Simulation summary

LDA+SOC gives TaW2 (I4/mmm) a density of states within about 0.2 eV of the Fermi level of 0.407 states/eV per atom and a mean Fermi velocity of 7.788 10⁵ m/s.

DFT-PBEsol predicts that Zr$_{2}$HfCN$_{2}$ (I4/mmm) has a density of states within about 0.2 eV of the Fermi level of 0.255 states/eV per atom, a shear modulus (Hill average) of 184.3 GPa, a Young's modulus (Hill average) of 448.8 GPa, an elastic constant C11 of 504.6 GPa, an elastic constant C12 of 185.4 GPa and an elastic constant C13 of 109.0 GPa.

DFT-r2SCAN gives NaAg$_{2}$ (Fd-3m) (+1.5% (001) biaxial strain) a density of states within about 0.2 eV of the Fermi level of 0.272 states/eV per atom, a Drude plasma energy (mean over directions) of 6.160 eV, a Drude plasma energy (in the basal plane) of 6.159 eV, a Drude plasma energy (along c) of 6.161 eV, a resistivity times mean free path, ρλ (mean over directions) of 13.51 10⁻¹⁶ Ω m² and a resistivity times mean free path, ρλ (in the basal plane) of 13.40 10⁻¹⁶ Ω m².

DFT-PBEsol gives AgCuAl (F-43m) a density of states within about 0.2 eV of the Fermi level of 0.381 states/eV per atom, a mean Fermi velocity of 11.46 10⁵ m/s, a shear modulus (Hill average) of 9.11 GPa, a Young's modulus (Hill average) of 26.52 GPa, an elastic constant C11 of 116.5 GPa and an elastic constant C12 of 93.18 GPa.

DFT-PBE gives alpha-Sn (Fd-3m) (-1% (001) biaxial strain) a density of states within about 0.2 eV of the Fermi level of 0.057 states/eV per atom, an energy relative to the unstrained cell of 1.395 meV/atom and a mean in-plane stress, positive in tension of -0.611 GPa.

DFT-PBEsol gives ordered Ta$_{0.5}$Nb$_{0.5}$W (F-43m) (at the lattice parameters of TaW$_{2}$Mo) a density of states within about 0.2 eV of the Fermi level of 0.613 states/eV per atom, a mean Fermi velocity of 7.600 10⁵ m/s, a Drude plasma energy (mean over directions) of 8.321 eV and a resistivity times mean free path, ρλ (mean over directions) of 6.424 10⁻¹⁶ Ω m².

DFT-r2SCAN predicts that IrSn2 (Fm-3m) has a density of states within about 0.2 eV of the Fermi level of 0.399 states/eV per atom, a Drude plasma energy (mean over directions) of 5.984 eV and a resistivity times mean free path, ρλ (mean over directions) of 12.07 10⁻¹⁶ Ω m².

PBE+D3(BJ) gives β′-MgAg (+1.5% (001) biaxial strain) a density of states within about 0.2 eV of the Fermi level of 0.272 states/eV per atom, a mean Fermi velocity of 12.69 10⁵ m/s, a Drude plasma energy (mean over directions) of 8.568 eV, a Drude plasma energy (in the basal plane) of 8.588 eV, a Drude plasma energy (along c) of 8.527 eV and a resistivity times mean free path, ρλ (mean over directions) of 8.980 10⁻¹⁶ Ω m².